Calculated properties

| crystal | symmetry | case | method | remark | result | observed |
|---|---|---|---|---|---|---|
| Cl2NbP2W | P-6m2 | using the WCrP2Cl2 cell parameters | rev-vdW-DF2 | - | mean density of states in a window of roughly ±0.2 eV centred on EF 0.516 states/eV per atom | - |
| Cr2SbTe | P-6m2 | (0001) plane strained biaxially by -2.4% | r²SCAN | - | length of lattice vector a 3.959 angstrom; lattice parameter c 6.414 angstrom; volumetric mass density 6.740 g/cm3; nearest-neighbor distance averaged over all atoms 2.778 angstrom; minimum first-shell coordination distance d_min of Te 2.820 angstrom; longest Te–neighbour distance in the first coordination sphere 2.820 angstrom | - |
| BaFe2LaO6 | Fm-3m | - | r²SCAN | doubtful | cell volume per atom 12 Å^3/atom | - |
| ZnSnAl4O8 | C2/m | - | PBE | doubtful: it includes the strain energy of another functional's geometry | E_f -2.2 eV atom⁻¹ | - |
| In2AlGaAs4 | Pm | +1.5% uniaxial strain along [100] | PBEsol | - | cell volume per atom 25 Å^3/atom | - |
| BaSrTi2O6 | R3m | +1.5% biaxial strain in the (0001) plane | r²SCAN | - | theoretical Eg 2.6 eV | Ba0.5Sr0.5TiO3 (alloy, Pm-3m): optical gap 3.2 eV (film, spin-coated at 8000 rpm on Si(100), annealed 850 C, reflectance Tauc plot) |
| NaLiO8Cl2 | Amm2 | +1.2% biaxial strain in the (100) plane | PBE | - | longest Li–neighbour distance in the first coordination sphere 2.410 angstrom; relative change in the (100) interplanar spacing -0.503 % | - |
| AgPS2 | R-3 | - | PET-MAD-S 1.6 (machine-learned potential) | - | elastic constant C44 13.78 GPa; polycrystalline Poisson's ratio ν (Hill average) 0.328; vL (polycrystal) 3.564 km/s; transverse sound velocity vt of the polycrystalline aggregate 1.804 km/s; elastic-constant Debye temperature TD 216.5 K | - |
| AgAlF6Fe | P42nm | - | r²SCAN | - | highest spin magnetic moment among all atomic sites 3.720 μB | - |
| GeMgO2 | P4/nmm | - | rev-vdW-DF2 | without LO-TO splitting | top zone-centre optical mode 728 cm-1 | - |
| AuPb4Rh | I422 | -0.8% uniaxial strain parallel to [110] | PBE | - | mean density of states in a window of roughly ±0.2 eV centred on EF 0.510 states/eV per atom; strain-induced change in total energy 0.266 meV per atom; uniaxial stress (tension positive) -0.519 GPa | - |
| graphite (C) | P63/mmc | (0001) plane strained biaxially by +0.5% | r²SCAN | - | theoretical Eg 0.0 eV | unstrained C (graphite, P63/mmc): band gap 0.0 eV (0 K) |
| LiNaS6Ta2 | R32 | - | SevenNet-l3i5+D3(BJ) (machine-learned potential) | without LO-TO splitting | top zone-centre optical mode 480 cm-1 | - |
| WSeTe | P63mc | -1.5% biaxial strain in the (0001) plane | GW (G₀W₀@PBE) | - | theoretical Eg 1.0 eV | - |
| NaOTl | P63mc | +1% biaxial strain parallel to (0001), zero out-of-plane strain | LDA | - | theoretical Eg 0.8 eV | - |
| BrFMg | P63/mmc | +2.4% uniaxial strain parallel to [1-100] | r²SCAN | - | length of lattice vector a 4.679 angstrom; lattice parameter c 7.441 angstrom; volumetric mass density 2.970 g/cm3; nearest-neighbor distance averaged over all atoms 2.126 angstrom; minimum first-shell coordination distance d_min of Mg 1.861 angstrom; longest Mg–neighbour distance in the first coordination sphere 1.861 angstrom | - |
| BiCoO3 | R3c | (0001) plane strained biaxially by +2% | PBEsol | - | relative change in the (0001) interplanar spacing -2.075 % | - |
| Ga2PAs | Pmn21 | - | PET-OMAD-S (machine-learned potential) | - | cell volume per atom 21 Å^3/atom | - |
| kalsilite (AlKO4Si) | P63 | (0001) plane strained biaxially by -2% | PBEsol | - | static εr 6 | - |
| HLiNbO6Ta | R3 | - | PBE | doubtful | electron band mass 1.99 m₀ | - |
| TlNaTiF6 | F-43m | on the lattice of KNaTiF6 | r2SCANh | - | theoretical Eg 4.6 eV | - |
| In4SSeTe2 | - | 2D slab, uniaxial Δa/a0 = +1.5% at fixed transverse dimensions, with a the shortest lattice vector | PBE | - | nearest-neighbor distance averaged over all atoms 2.731 angstrom; vertical distance between the top and bottom atoms 5.481 angstrom; minimum first-shell coordination distance d_min of Se 2.725 angstrom; longest Se–neighbour distance in the first coordination sphere 2.725 angstrom | - |
| HfS2Se2Zr | - | 2D slab | optB88-vdW | - | theoretical direct band gap 0.774 eV | - |
| AgLi3Se2 | R-3m | - | PBEsol | - | electron band mass 0.43 m₀ | - |
| C2SiTi | P3m1 | - | r²SCAN | - | electron band mass 0.29 m₀ | - |
| BiO6Pb2Sc | Amm2 | - | SevenNet-l3i5 (machine-learned potential) | without LO-TO splitting | top zone-centre optical mode 586 cm-1 | - |
| FeMn2Sb | F-43m | - | PBEsol | doubtful | volumetric mass density 9.335 g/cm3; nearest-neighbor distance averaged over all atoms 2.551 angstrom; length of lattice vector a 5.892 angstrom; Fe-site bond length averaged over the 8 nearest neighbours 2.551 angstrom | - |
| MoO9W2 | Cmmm | - | PBE | without LO-TO splitting | top zone-centre optical mode 937 cm-1 | - |
| Cl6PtRb2Zn | P-3m1 | - | PBEsol | - | cell volume per atom 25 Å^3/atom | - |
| AlFe2InSc4 | Pmmm | +2.4% biaxial strain parallel to (010), zero out-of-plane strain | PBE | doubtful | mean density of states in a window of roughly ±0.2 eV centred on EF 0.399 states/eV per atom | - |
| As3Ga5P2 | R3m | - | PBEsol | - | cell volume per atom 22 Å^3/atom | - |
| AlInP2 | P-4m2 | (001) plane strained biaxially by +1.6% | PBE | without LO-TO splitting | top zone-centre optical mode 391 cm-1 | - |